First-principles data

* tetragonal LaRu2GeP(100) (space group I4mm), 6.2 Å film: r2SCAN+SOC surface energy γ 1.88 J/m^2
* monoclinic Ge2SeTe(010) (space group Cm), 6.1 Å film: vdW-DF3-opt2 (remark: doubtful: it includes the strain energy of another functional's geometry) surface energy γ 0.50 J/m^2
* MoSi3C4 (space group Cm), (010) surface, 6.1 Å film: MS-PBEl (remark: doubtful: it includes the strain energy of another functional's geometry) surface energy γ 2.06 J/m^2
* InGaSb2 (space group Pmc21), (010) surface, 7.7 Å film: GGA-PBEsol surface energy γ 0.40 J/m^2
* monoclinic TaMo3(100) (space group C2/m), 7.9 Å film: PET-MAD-S 1.6 (machine-learned potential) surface energy γ 3.42 J/m^2
* La3Ag2Zn (space group P4/mmm), (110) surface, 10.6 Å film: r2SCAN+SOC surface energy γ 0.84 J/m^2
* CsBeBr3 (space group Cmc21), (010) surface, 14.2 Å film: r²SCAN surface energy γ 0.09 J/m^2
* tetragonal TiW2CrN2(110) (space group P4mm), 4.2 Å film: MACE-MPA-0 (machine-learned potential) surface energy γ 1.86 J/m^2
* tetragonal Ag2In2Sn(101) (space group P4/mbm), 6.1 Å film: r2SCAN+SOC (remark: doubtful: it includes the strain energy of another functional's geometry) surface energy γ 0.39 J/m^2
* orthorhombic Ti6Ru5Ir(001) (space group Immm), 19.4 Å film: HISS (remark: doubtful: it includes the strain energy of another functional's geometry) surface energy γ 3.07 J/m^2
* orthorhombic BaAg5Ga2(010) (space group Immm), 3.8 Å film: GGA-PBEsol surface energy γ 0.90 J/m^2
* tetragonal Sc2Zn2Sn(100) (space group P4/mbm), 10.2 Å film: r2SCAN+SOC (remark: doubtful: it includes the strain energy of another functional's geometry) surface energy γ 1.30 J/m^2
* Cs3AgF4 (space group Immm), (100) surface, 8.1 Å film: HSE06 surface energy γ 0.19 J/m^2
* rhombohedral SrIrZn2(11-20) (space group R-3m), 4.3 Å film: PET-OMAD-S (machine-learned potential) surface energy γ 1.00 J/m^2
* tetragonal Rb3Mn2Br7(001) (space group I4/mmm), 13.6 Å film: r2SCAN+rVV10 (remark: not the ground state) surface energy γ 0.15 J/m^2
* hexagonal FeGa2Al6(10-10) (space group P-62m), 18.2 Å film: SevenNet-l3i5 (machine-learned potential) surface energy γ 0.61 J/m^2
* tetragonal Pb3SnSe3Te(110) (space group P4mm), 6.3 Å film: HISS (remark: doubtful: it includes the strain energy of another functional's geometry) surface energy γ 0.11 J/m^2
* tetragonal FePt5Zn4(110) (space group P4/mmm), 6.0 Å film: r2SCAN+rVV10 surface energy γ 2.15 J/m^2
* LiZrRhPb (space group F-43m), (110) surface, 13.7 Å film: rMS-RPBEl (remark: doubtful: it includes the strain energy of another functional's geometry) surface energy γ 1.45 J/m^2
* monoclinic AlB5N6(100) (space group C2), 11.9 Å film: MACE-MPA-0 (machine-learned potential) surface energy γ 2.06 J/m^2
* orthorhombic Mg2PtPd3(010) (space group Cmmm), 18.2 Å film: PET-OMAD-S (machine-learned potential) surface energy γ 1.36 J/m^2
* orthorhombic HgSe(100) (space group Pmn21), 7.9 Å film: r²SCAN (remark: doubtful: it includes the strain energy of another functional's geometry) surface energy γ 0.00 J/m^2
* rhombohedral Cr2Pd2C(10-11) (space group R-3m), 4.8 Å film: MACE-MPA-0 (machine-learned potential) surface energy γ 1.78 J/m^2
* rhombohedral In3Al2N2P3(11-20) (space group R3m), 3.8 Å film: r²SCAN surface energy γ 0.69 J/m^2
* CuTa2O6 (space group P-1), (100) surface, 14.6 Å film: r²SCAN (remark: not the ground state) surface energy γ 0.94 J/m^2
* tetragonal Nb2W(001) (space group I4/mmm), 14.6 Å film: HSE06 (remark: doubtful: it includes the strain energy of another functional's geometry) surface energy γ 2.62 J/m^2
* orthorhombic BaSiO3(001), 6.2 Å film: r²SCAN surface energy γ 0.47 J/m^2
* tetragonal Y4ScCu5(110) (space group P4/mmm), 9.6 Å film: HSE12s (remark: doubtful: it includes the strain energy of another functional's geometry) surface energy γ 1.16 J/m^2
* In5PAsSb3 (space group Imm2), (010) surface, 8.9 Å film: GGA-PBEsol surface energy γ 0.46 J/m^2
* rhombohedral HgSbAs(11-20) (space group R3m), 7.8 Å film: GGA-PBEsol surface energy γ 0.29 J/m^2
* Sc5ZrRh4 (space group P4/mmm), (110) surface, 4.5 Å film: HSE06 (remark: doubtful: it includes the strain energy of another functional's geometry) surface energy γ 1.50 J/m^2
* tetragonal CaZn3Al(100) (space group I4mm), 10.4 Å film: HSE06 (remark: doubtful: it includes the strain energy of another functional's geometry) surface energy γ 0.97 J/m^2